First-principles data

HISS gives carbon substituting for oxygen near the interface of amorphous Al2O3 on amorphous InGaZnO4 (distance from interface 1 into the amorphous InGaZnO4: 2.8 Å) (remark: one site in one model; shallow levels aren't counted; includes a wider rearrangement of the stack) a charge state stable throughout the band gap of amorphous InGaZnO4 of 4 e.

HISS predicts that O vacancy near the amorphous SiO2/amorphous InGaZnO4 interface (distance from interface 2 into the amorphous InGaZnO4: 6.3 Å) (remark: one site in one model; shallow levels aren't counted; a lower structure may be missing) has a charge state stable throughout the band gap of amorphous InGaZnO4 of 2 e.

r2SCAN meta-GGA gives a near-interface oxygen vacancy in the a-HfO2/a-InGaZnO4 stack with 2 Y substituted for 2 Hf next to the vacancy (distance from interface 1 into the amorphous HfO2: 0.0 Å) (remark: one site in one model; shallow levels aren't counted; a nearby site is lower; a lower state of another sort isn't counted; includes a wider rearrangement of the stack) a charge state stable throughout the band gap of amorphous InGaZnO4 of 0.00 e.